DFT results

1. MnAg3Se4 (space group I-42m), Mo substituting for Mn, 1 in 4: HSE06 total spin moment per cell 7.005 μB, largest on-site spin moment 3.970 μB
2. Cu₂RhTi (space group P4/mmm): WC DOS within ~0.4 eV of EF 0.912 states/eV per atom
3. titanium orthosilicate (space group F-43m), Nb_{Ti}, 1 in 4: PBEsol+U calculated largest gap near EF 3.986 eV, calculated energy gap between occupied and unoccupied states 0.000 eV
4. (010) Al₃PtRu₂ surface (space group Cmmm), 12.6 Å film: PBEsol vacuum work function 4.85 eV
5. Li₄TeO₅ (space group P-1), S_{O} (site 5 of 5), 1 in 20: SevenNet-l3i5+D3(BJ) (machine-learned potential) ΔE_sub 3.05 eV
6. GaTaOCl₄ (space group C2), two-dimensional crystal, 2 layers: PBEsol directionally averaged hole effective mass (harmonic mean) 0.632 m₀
7. UK₂Br₆ (space group Fm-3m): PBEsol largest on-site spin moment 1.920 μB
8. HfAuAg (space group P4/nmm), neutral Hf vacancy, 24-atom cell: r2SCAN average displacement of first-nearest-neighbor atoms away from the defect site -0.075 Å, displacement d_max of the most displaced host atom 0.209 Å
9. Nb₂TaK₃O₉ (space group Pm): OFR2 calculated largest gap near EF 2.044 eV, calculated energy gap between occupied and unoccupied states 2.044 eV
10. ZnCd₃S₃Te (space group R3m): PBEsol+D3(BJ) (remark: doubtful: it includes the strain energy of another functional's geometry) E_form -0.53 eV atom⁻¹
11. (001) Ni₄TaP₂ surface (space group P4₂/mnm), 8.7 Å film: PBEsol specific surface energy 2.33 J m-2
12. (110) barium boride surface (space group Pm-3m), 6.0 Å film: PBEsol specific surface energy 2.75 J m-2